## amorphous InGaZnO4 of low density (5.24 g/cm³), O atom (neighbours Ga at 1.91 Å (which has 4 O), Zn at 1.92 Å (4 O), Ga at 1.94 Å (4 O), Zn at 2.43 Å (4 O); 2.71 Å from the defect) at an O vacancy (charge +2; the missing O was bonded to 2 In and 2 Zn; nearest metals In at 2.0 Å, Zn at 2.2 Å, Zn at 2.3 Å, Ga at 3.4 Å and Ga at 3.8 Å)
r2SCAN with a full core hole results
remark: such values missed their lab check; a learned potential made the glass; includes a lasting rearrangement of the glass
ΔE_onset (O K-edge XAS, relative to the same atom without the defect): -0.03 eV
O K-edge XAS spectral centroid relative to that of the same atom in the absence of the defect: -0.11 eV

## amorphous In-Ga-Zn oxide (In:Ga:Zn = 2:1:2), O atom (neighbours Ga at 1.95 Å (which has 4 O), Zn at 2.09 Å (4 O), In at 2.13 Å (5 O), In at 2.28 Å (6 O); 2.47 Å from the defect) at an O vacancy (charge +2; the missing O was bonded to 3 In; nearest metals In at 2.2 Å, In at 2.9 Å, In at 3.0 Å, Zn at 3.1 Å and Ga at 3.6 Å)
LAK with a full core hole on r2SCAN geometries results
remark: such values missed their lab check; a learned potential made the glass
ΔE_onset (O K-edge XAS, relative to the same atom without the defect): -0.33 eV
O K-edge XAS spectral centroid relative to that of the same atom in the absence of the defect: -0.16 eV

## a-InGaZnO (In:Ga:Zn = 1:3:2), O atom (of a hydroxyl; neighbours Zn at 2.02 Å (which has 4 O), Ga at 2.14 Å (6 O), In at 2.28 Å (5 O); H at 0.972 Å; 0.97 Å from the defect) at interstitial H (charge +1; as a hydroxyl; nearest metals Zn at 2.4 Å, Zn at 2.5 Å, Ga at 2.6 Å, Zn at 2.7 Å and In at 2.7 Å)
r2SCAN with a full core hole results
remark: such values missed their lab check; a learned potential made the glass
ΔE_onset (O K-edge XAS, relative to the same atom without the defect): 1.23 eV
O K-edge XAS spectral centroid relative to that of the same atom in the absence of the defect: 0.87 eV

## a-InGaZnO (In:Ga:Zn = 1:1:4), O atom (of a hydroxyl; neighbours Ga at 1.90 Å (which has 4 O), Zn at 2.04 Å (4 O); H at 0.981 Å; 0.98 Å from the defect) at interstitial H (charge +1; as a hydroxyl; nearest metals Ga at 2.4 Å, Zn at 2.6 Å, In at 2.6 Å, Ga at 3.1 Å and Ga at 3.5 Å)
r2SCAN with a full core hole results
remark: such values missed their lab check; a learned potential made the glass
ΔE_onset (O K-edge XAS, relative to the same atom without the defect): 2.11 eV
O K-edge XAS spectral centroid relative to that of the same atom in the absence of the defect: 0.87 eV

## a-InGaZnO (In:Ga:Zn = 10:1:1), O atom (of a hydroxyl; neighbours In at 2.12 Å (which has 6 O), In at 2.27 Å (5 O), In at 2.31 Å (6 O); H at 1.002 Å; 1.0 Å from the defect) at interstitial H (charge +1; as a hydroxyl; nearest metals In at 2.7 Å, In at 2.7 Å, In at 2.8 Å, In at 2.8 Å and In at 2.9 Å)
r2SCAN with a full core hole results
remark: such values missed their lab check; a learned potential made the glass
ΔE_onset (O K-edge XAS, relative to the same atom without the defect): 2.12 eV
O K-edge XAS spectral centroid relative to that of the same atom in the absence of the defect: 1.22 eV

## a-InGaZnO (In:Ga:Zn = 4:2:3), O atom (neighbours Zn at 2.05 Å (which has 4 O), In at 2.14 Å (5 O), In at 2.17 Å (6 O), In at 2.27 Å (5 O); 2.54 Å from the defect) at an O vacancy (charge 0; the missing O was bonded to 3 In and 1 Zn; nearest metals In at 1.7 Å, In at 2.1 Å, Zn at 2.4 Å, In at 2.7 Å and Zn at 3.1 Å)
LAK with a full core hole on r2SCAN geometries results
remark: such values missed their lab check; a learned potential made the glass; it may ionize in a larger cell
ΔE_onset (O K-edge XAS, relative to the same atom without the defect): -0.24 eV
O K-edge XAS spectral centroid relative to that of the same atom in the absence of the defect: 0.13 eV

## amorphous In-Ga oxide (In:Ga = 1:1), O atom (neighbours Ga at 1.89 Å (which has 4 O), In at 2.05 Å (4 O), In at 2.10 Å (5 O); 2.53 Å from the defect) at an O vacancy (charge +2; the missing O was bonded to 3 In and 1 Ga; nearest metals In at 2.2 Å, Ga at 2.3 Å, In at 2.5 Å, In at 2.6 Å and Ga at 3.8 Å)
r2SCAN with half a core hole results
remark: such values missed their lab check; a learned potential made the glass
ΔE_onset (O K-edge XAS, relative to the same atom without the defect): -0.39 eV
O K-edge XAS spectral centroid relative to that of the same atom in the absence of the defect: -0.35 eV